According to r²SCAN+SOC, SnGe (P63mc) (remark: doubtful: it includes the strain energy of another functional's geometry) has a ΔEf of 0.0 eV atom⁻¹. At the PET-OMAD-S+D3(BJ) (machine-learned potential) level, Ga4InAs2Sb3 (I-4m2, #119) shows a ΔEf of -0.1 eV atom⁻¹. At the SevenNet-l3i5 (machine-learned potential) level, NaSeH (Pbcm, #57) shows a ΔEf of -0.5 eV atom⁻¹. As measured, NaSeH (phase not stated) has a formation enthalpy of -0.402 eV/atom (298 K). At the PBE+U level, FeGaF5 (Cmcm) shows a ΔEf of -2.8 eV atom⁻¹. According to DFT-PBEsol, AlRu2Ta (P4/mmm, #123) (remark: doubtful: it includes the strain energy of another functional's geometry) has a ΔEf of -0.6 eV atom⁻¹. At the DFT-PBE level, CSi3O8 (P3m1, #156) shows a ΔEf of -2.2 eV atom⁻¹. According to revPBE, SnCu (R-3m, #166) (remark: doubtful: it includes the strain energy of another functional's geometry) has a ΔEf of 0.2 eV atom⁻¹. At the SevenNet-l3i5 (machine-learned potential) level, Mg3Al2S6 (R3) shows a ΔEf of -1.2 eV atom⁻¹. At the DFT (LDA) level, InLiO (P4/mmm) shows a ΔEf of -1.4 eV atom⁻¹. At the DFT-PBEsol level, HfAl2MgO6 (Pmma, #51) (Pmma-ordered, unlike-pair fraction 67%) (remark: doubtful: it includes the strain energy of another functional's geometry) shows a ΔEf of -3.1 eV atom⁻¹. At the DFT-r2SCAN level, Ni2PdCoGe4 (Pm, #6) (remark: doubtful: it includes the strain energy of another functional's geometry) shows a ΔEf of -0.3 eV atom⁻¹. At the SevenNet-l3i5 (machine-learned potential) level, Zr2V2WRe (C2/m) shows a ΔEf of -0.2 eV atom⁻¹. At the DFT-r2SCAN level, VTiCN (P4/mmm, #123) shows a ΔEf of -1.2 eV atom⁻¹. According to DFT-r2SCAN, TlAuK2I6 (P4/mmm, #123) (remark: doubtful: it includes the strain energy of another functional's geometry) has a ΔEf of -0.9 eV atom⁻¹. At the rSCAN level, Re2SSe2Te (P3m1) (remark: doubtful: it includes the strain energy of another functional's geometry) shows a ΔEf of -0.1 eV atom⁻¹. According to PET-MAD-S 1.6+D3(BJ) (machine-learned potential), 3C-SiC (F-43m) has a ΔEf of -0.4 eV atom⁻¹. Measurements on it find a formation enthalpy of -62.7 kJ/mol (3C, 298 K).